First-principles data

| crystal | symmetry | case | theory | result | measured |
|---|---|---|---|---|---|
| ordered ZnS0.5Se0.5 | P3m1, trigonal | +2% uniaxial strain along [11-20], other dimensions held | GGA-PBE | average nearest-neighbor distance 2.402 angstrom; shortest center-to-vertex distance in the Zn coordination polyhedron 2.370 angstrom; distance from Zn to its farthest first-shell neighbor 2.499 angstrom | - |
| Li2TaVO6 | R-3 | on the lattice of Li2TaNbO6 | GGA-PBE | average nearest-neighbor distance 1.967 angstrom; mean distance between the vanadium site and the 6 closest atoms 1.914 angstrom | - |
| NbSn3S8 | - | 2D slab, +0.5% biaxial strain in its plane | GGA-PBE | average nearest-neighbor distance 2.544 angstrom; vertical height h between the lowest and highest atoms 2.958 angstrom; shortest center-to-vertex distance in the Nb coordination polyhedron 2.502 angstrom; distance from Nb to its farthest first-shell neighbor 2.502 angstrom | - |
| ordered Mg0.5Zn0.5O | Pmn2_1, orthorhombic | -2.4% uniaxial strain along [001], other dimensions held | GGA-PBE | average nearest-neighbor distance 1.977 angstrom; shortest center-to-vertex distance in the O coordination polyhedron 1.966 angstrom; distance from O to its farthest first-shell neighbor 1.999 angstrom | - |
| sudburyite (PdSb) | P63/mmc | - | GGA-PBEsol | average nearest-neighbor distance 2.739 angstrom; lattice parameter a 4.084 angstrom; length of lattice vector c 5.576 angstrom; mean distance between the antimony site and the 6 closest atoms 2.739 angstrom | a = 4.07, c = 5.58 Å (NiAs type) |
| GaAlAsSb | R3m | on the lattice of GaAlPSb | GGA-PBE | average nearest-neighbor distance 2.494 angstrom; mean distance between the arsenic site and the 4 closest atoms 2.483 angstrom | - |
| Ag2Cu3Al5 | C2/m, monoclinic | +6.75% shear strain between [001] and [010] | GGA-PBEsol | average nearest-neighbor distance 2.462 angstrom; shortest center-to-vertex distance in the Ag coordination polyhedron 2.607 angstrom; distance from Ag to its farthest first-shell neighbor 2.796 angstrom | - |
| W3MoS8 | Imm2 | -4.5% uniaxial strain along [100], other dimensions held | PBE+D3(BJ) | average nearest-neighbor distance 2.381 angstrom; shortest center-to-vertex distance in the W coordination polyhedron 2.382 angstrom; distance from W to its farthest first-shell neighbor 2.412 angstrom | - |
| PbSi3C2Ge2 | Cm | +1% biaxial strain in the (001) plane, other dimensions held | GGA-PBEsol | average nearest-neighbor distance 2.106 angstrom; shortest center-to-vertex distance in the Si coordination polyhedron 1.847 angstrom; distance from Si to its farthest first-shell neighbor 1.960 angstrom | - |
| MnFePtPd5 | Pmmm, orthorhombic | on the lattice of MnFePtNi5 | GGA-PBE | average nearest-neighbor distance 2.557 angstrom; mean distance between the palladium site and the 12 closest atoms 2.566 angstrom | - |
| Mo3ReS8 | - | sheet, +1% biaxial strain in its plane | GGA-PBE | average nearest-neighbor distance 2.406 angstrom; vertical height h between the lowest and highest atoms 3.083 angstrom; shortest center-to-vertex distance in the S coordination polyhedron 2.391 angstrom; distance from S to its farthest first-shell neighbor 2.436 angstrom | - |
| GeSb2Se4 | - | 2D slab | GGA-PBE | average nearest-neighbor distance 2.788 angstrom; vertical height h between the lowest and highest atoms 10.56 angstrom; lattice parameter a 4.011 angstrom; mean first-shell distance at the Se site 2.920 angstrom | - |
| MnS | P6_3/mmc, hexagonal | +1.12% shear strain between [1-100] and [0001] | GGA-PBE | average nearest-neighbor distance 2.520 angstrom; shortest center-to-vertex distance in the Mn coordination polyhedron 2.518 angstrom; distance from Mn to its farthest first-shell neighbor 2.545 angstrom | - |
| ordered In0.5Ga0.5Bi | R3m, rhombohedral | +1.6% biaxial strain in the (0001) plane, other dimensions held | DFT-LDA | average nearest-neighbor distance 2.783 angstrom; shortest center-to-vertex distance in the In coordination polyhedron 2.872 angstrom; distance from In to its farthest first-shell neighbor 2.899 angstrom | - |
| ordered Cd0.75Zn0.25S0.75Se0.25 | R3m, rhombohedral | +2.4% biaxial strain in the (10-10) plane, other dimensions held | GGA-PBEsol | average nearest-neighbor distance 2.462 angstrom; shortest center-to-vertex distance in the Se coordination polyhedron 2.498 angstrom; distance from Se to its farthest first-shell neighbor 2.644 angstrom | - |
| MoO3-II | P21/m | +1.6% uniaxial strain along [010], other dimensions held | rVV10 | average nearest-neighbor distance 1.782 angstrom; shortest center-to-vertex distance in the Mo coordination polyhedron 1.692 angstrom; distance from Mo to its farthest first-shell neighbor 1.978 angstrom | - |
| Ga4TeSeS2 | P3m1 | - | PBE+D3(BJ) | average nearest-neighbor distance 2.443 angstrom; lattice parameter a 3.764 angstrom; length of lattice vector c 15.84 angstrom; mean distance between the gallium site and the 4 closest atoms 2.460 angstrom | - |
| NbCo2 | Fd-3m, cubic | +1% biaxial strain in the (111) plane, other dimensions held | GGA-PBEsol | average nearest-neighbor distance 2.488 angstrom; shortest center-to-vertex distance in the Co coordination polyhedron 2.354 angstrom; distance from Co to its farthest first-shell neighbor 2.370 angstrom | - |
| Rh3Pt | Imm2, orthorhombic | - | GGA-PBEsol | average nearest-neighbor distance 2.700 angstrom; lattice parameter a 2.706 angstrom; b 8.867 angstrom; length of lattice vector c 4.687 angstrom; mean distance between the rhodium site and the 12 closest atoms 2.708 angstrom | - |
| ordered W0.5Mo0.5B2 | P-3m1, trigonal | +2.4% biaxial strain in the (0001) plane, other dimensions held | GGA-PBEsol | average nearest-neighbor distance 1.965 angstrom; shortest center-to-vertex distance in the B coordination polyhedron 1.775 angstrom; distance from B to its farthest first-shell neighbor 1.894 angstrom | - |
| ordered Hf0.25Zr0.75O2 | I-42m, tetragonal | -3.6% biaxial strain in the (001) plane, other dimensions held | GGA-PBE | average nearest-neighbor distance 2.038 angstrom; shortest center-to-vertex distance in the Hf coordination polyhedron 2.030 angstrom; distance from Hf to its farthest first-shell neighbor 2.030 angstrom | - |
| LaRhSi3 | I4mm, tetragonal | +1.2% shear strain between [100] and [001] | GGA-PBEsol | average nearest-neighbor distance 2.516 angstrom; shortest center-to-vertex distance in the Rh coordination polyhedron 2.365 angstrom; distance from Rh to its farthest first-shell neighbor 2.372 angstrom | - |
| SnPtSe4 | - | 2D slab, +1.5% biaxial strain in its plane | GGA-PBEsol | average nearest-neighbor distance 2.549 angstrom; vertical height h between the lowest and highest atoms 2.950 angstrom; shortest center-to-vertex distance in the Pt coordination polyhedron 2.515 angstrom; distance from Pt to its farthest first-shell neighbor 2.521 angstrom | - |
| Y2BiSbO7 | Imma, orthorhombic | +5.4% shear strain between [001] and [010] | GGA-PBE | average nearest-neighbor distance 2.125 angstrom; shortest center-to-vertex distance in the Sb coordination polyhedron 1.983 angstrom; distance from Sb to its farthest first-shell neighbor 2.023 angstrom | - |